DFT results

rev-vdW-DF2 gives GeCl₂ adsorbed on the clean Cu(111) surface (associative (non-dissociative) adsorption at 1.14 nm⁻²) (remark: at best metastable, as a reacted form is lower in r2SCAN+rVV10) a length of the shortest adsorbate-to-surface Ge-Cu bond of 2.43 Å.